When tetragonal Ti₂VSb (space group #131) is calculated with r2SCAN, the net magnetic moment is 0.0 μB per atom. We ran r2SCAN on tetragonal NbFeNi₂ (space group #123) and found that its net magnetic moment is 0.2 μB per atom.